Simulation summary

PET-OMAD-S (machine-learned potential) gives hexagonal Ta2Nb2VN5 (P-6m2, #187) an average volume per atom of 10.2 Å³ per atom.

PBEsol+SOC predicts that tetragonal LuPd5Al2 (I4/mmm, #139) (in the NpPd5Al2 lattice) has a DOS near EF (about ±0.2 eV) of 0.274 states/eV per atom.